## bare tetragonal W2N(001), of the β-Mo2N type, ordered monolayer of the carboxylic acid C5H10O2 (R-COOH → RCOO* + ½ H2, R = butyl), 5.46 molecules per nm², 1 per cell
optB88-vdW on rev-vdW-DF2 geometries results
remark: not checked against measurements; noisy by about 0.05 eV
work function of the bare surface: 4.23 eV

## bare CoSi2(111), ending in a Si-Co-Si trilayer, ordered monolayer of the carboxylic acid C19H38O2 (R-COOH → RCOO* + ½ H2, R = octadecyl), Γ = 4.1 molecules nm⁻², 2/cell
optB88-vdW on rev-vdW-DF2 geometries results
remark: not checked against measurements; noisy by about 0.05 eV
work function of the bare surface: 5.32 eV

## bare θ-TaN(0001), Ta termination, ordered monolayer of the phosphonic acid C6H7O3P (R-PO(OH)2 → RPO3H* + ½ H2, R = phenyl), Γ = 3.36 molecules nm⁻², 1/cell
r2SCAN+rVV10 on rev-vdW-DF2 geometries results
remark: not checked against measurements
work function of the bare surface: 5.24 eV

## bare (111)-oriented silver surface, ordered monolayer of the carboxylic acid C12H24O2 (R-COOH → RCOO* + ½ H2, R = undecyl), Γ = 3.97 molecules nm⁻², 2/cell
optB88-vdW on rev-vdW-DF2 geometries results
remark: not checked against measurements; noisy by about 0.05 eV
work function of the bare surface: 4.79 eV

## bare (111)-oriented iridium surface, ordered monolayer of the sulfonic acid C8H18O3S (R-SO3H → RSO3* + ½ H2, R = octyl), Γ = 5.24 molecules nm⁻², 1/cell
BEEF-vdW on rev-vdW-DF2 geometries results
remark: not checked against measurements
work function of the bare surface: 5.72 eV

## bare (111)-oriented aluminum surface, ordered monolayer of the thiol C2H6S (R-SH → RS* + ½ H2, R = ethyl), Γ = 4.15 molecules nm⁻², 2/cell
BEEF-vdW on rev-vdW-DF2 geometries results
remark: not checked against measurements
work function of the bare surface: 4.27 eV

## bare (110)-oriented tantalum surface, ordered monolayer of the phosphonic acid C6H2F5O3P (R-PO(OH)2 → RPO3H* + ½ H2, R = pentafluorophenyl), Γ = 3.26 molecules nm⁻², 2/cell
optB88-vdW on rev-vdW-DF2 geometries results
remark: not checked against measurements; noisy by about 0.05 eV
work function of the bare surface: 4.97 eV

## bare (110)-oriented copper surface, ordered monolayer of the amine C6H7N (R-NH2 → RNH2*, R = phenyl), Γ = 3.19 molecules nm⁻², 2/cell
BEEF-vdW on rev-vdW-DF2 geometries results
remark: not checked against measurements
work function of the bare surface: 4.66 eV

## bare Ru(0001), ordered monolayer of the alkyne C12H5F17 (R-C≡CH → RCC* + ½ H2, R = 1H,1H,2H,2H-perfluorodecyl), 2.27 molecules per nm², 1 per cell
optB88-vdW on rev-vdW-DF2 geometries results
remark: not checked against measurements; noisy by about 0.05 eV
work function of the bare surface: 5.32 eV

## bare β-Mo2N(001), ordered monolayer of the thiol C6H6S (R-SH → RS* + ½ H2, R = phenyl), 3.69 molecules per nm², 2 per cell
optB88-vdW on rev-vdW-DF2 geometries results
remark: not checked against measurements; r2SCAN+rVV10's magnetism here may be an artefact; noisy by about 0.05 eV
work function of the bare surface: 4.15 eV

## bare (111)-oriented rhodium surface, ordered monolayer of the alkyne C20H38 (R-C≡CH → RCC* + ½ H2, R = octadecyl), Γ = 4.02 molecules nm⁻², 1/cell
optB88-vdW on rev-vdW-DF2 geometries results
remark: not checked against measurements; noisy by about 0.05 eV
work function of the bare surface: 5.45 eV

## uncoated NiAl(110) substrate, ordered monolayer of the sulfonic acid C6H6O3S (R-SO3H → RSO3* + ½ H2, R = phenyl), Γ = 4.33 molecules nm⁻², 2/cell
optB88-vdW on rev-vdW-DF2 geometries results
remark: not checked against measurements; noisy by about 0.05 eV
work function of the bare surface: 4.88 eV

## uncoated RuAl(110) substrate, ordered monolayer of the sulfonic acid C6H6O3S (R-SO3H → RSO3* + ½ H2, R = phenyl), Γ = 3.19 molecules nm⁻², 2/cell
r2SCAN+rVV10 on rev-vdW-DF2 geometries results
remark: not checked against measurements; r2SCAN+rVV10's magnetism here may be an artefact
work function of the bare surface: 4.82 eV

## bare Co(0001), ordered monolayer of the phosphonic acid C10H6F17O3P (R-PO(OH)2 → RPO3H* + ½ H2, R = 1H,1H,2H,2H-perfluorodecyl), 3.81 molecules per nm², 2 per cell
optB88-vdW on rev-vdW-DF2 geometries results
remark: not checked against measurements; noisy by about 0.05 eV
work function of the bare surface: 5.24 eV

## uncoated RuO₂(110) substrate, ordered monolayer of the amine C4H11N (R-NH2 → RNH2*, R = butyl), Γ = 5.1 molecules nm⁻², 2/cell
BEEF-vdW on rev-vdW-DF2 geometries results
remark: not checked against measurements; r2SCAN+rVV10's magnetism here may be an artefact
work function of the bare surface: 5.78 eV

## bare (110)-oriented tungsten surface, ordered monolayer of the phosphonic acid C11H23O3P (R-PO(OH)2 → RPO3H* + ½ H2, R = undec-10-enyl), Γ = 3.54 molecules nm⁻², 1/cell
optB88-vdW on rev-vdW-DF2 geometries results
remark: not checked against measurements; noisy by about 0.05 eV
work function of the bare surface: 5.06 eV

## bare (0001)-oriented rhenium surface, ordered monolayer of the amine C6H7N (R-NH2 → RNH2*, R = phenyl), Γ = 4.36 molecules nm⁻², 2/cell
r2SCAN+rVV10 on rev-vdW-DF2 geometries results
remark: not checked against measurements
work function of the bare surface: 5.17 eV

## bare (0001)-oriented titanium surface, ordered monolayer of the thiol C12H26S (R-SH → RS* + ½ H2, R = dodecyl), Γ = 5.39 molecules nm⁻², 2/cell
r2SCAN+rVV10 on rev-vdW-DF2 geometries results
remark: not checked against measurements; r2SCAN+rVV10's magnetism here may be an artefact
work function of the bare surface: 4.62 eV

## bare (110)-oriented niobium surface, ordered monolayer of the carboxylic acid C11H5F17O2 (R-COOH → RCOO* + ½ H2, R = 1H,1H,2H,2H-perfluorodecyl), Γ = 3.72 molecules nm⁻², 2/cell
r2SCAN+rVV10 on rev-vdW-DF2 geometries results
remark: not checked against measurements
work function of the bare surface: 4.66 eV

## uncoated TiC(100) substrate, ordered monolayer of the carboxylic acid C7H6O2 (R-COOH → RCOO* + ½ H2, R = phenyl), Γ = 4.29 molecules nm⁻², 2/cell
optB88-vdW on rev-vdW-DF2 geometries results
remark: not checked against measurements; noisy by about 0.05 eV
work function of the bare surface: 4.69 eV

## bare TiN(100), ordered monolayer of the thiol C6HF5S (R-SH → RS* + ½ H2, R = pentafluorophenyl), 3.2 molecules per nm², 2 per cell
optB88-vdW on rev-vdW-DF2 geometries results
remark: not checked against measurements; noisy by about 0.05 eV
work function of the bare surface: 3.19 eV